formula & space group & theory & tuned percentage of short-range HF exchange [%] & position variance ⟨r²⟩ − ⟨r⟩² of the tuning Wannier function [Å²] \\
\hline
Cs$_6$GaSb$_3$ & P2$_1$/m & an optimally tuned hybrid (PBE-based) & 26.7 & 5.19 \\
RbPO3 & Immm & an optimally tuned hybrid (PBE-based) & 37.3 & 1.75 \\
double perovskite LiLa$_2$TaO$_6$ & - & an optimally tuned hybrid (PBE-based) & 23.6 & 1.43 \\
BaYAuSe3 & Cmcm & an optimally tuned hybrid (PBE-based) & 33.6 & 2.70 \\
magnesium telluride (MgTe) & P4$_2$/mmc & an optimally tuned hybrid (PBE-based) & 41.6 & 2.81 \\
PbHg2F6 & Cmce & an optimally tuned hybrid (PBE-based) & 35.7 & 0.63 \\
TlCd$_5$O(OH)$_6$F$_5$ & Pm & an optimally tuned hybrid (PBE-based) & 20.8 & 0.94 \\
BaYCuTe3 & Cmcm & an optimally tuned hybrid (PBE-based) & 35.7 & 3.21 \\